{"compound": "monoclinic BiSb₃Se₃Te₃", "space_group": "Cm", "system": "sheet, 2 layers", "method": "HSE06", "remark": "doubtful: the step to a band edge, which was taken from another method's bands, may not hold here", "electron affinity [eV]": 4.68}
{"compound": "monoclinic PtSSe", "space_group": "P2₁/m", "system": "sheet, 1 layer", "method": "rev-vdW-DF2", "electron affinity [eV]": 4.50}
{"compound": "Mg2CdZn2Te5", "space_group": "Imm2", "system": "(010) surface, 8.9 Å film", "method": "HSE06", "electron affinity [eV]": 3.24}
{"compound": "monoclinic Bi₄S₃Te₃", "space_group": "Cm", "system": "sheet, 2 layers", "method": "optB86b-vdW", "remark": "doubtful", "electron affinity [eV]": 4.48}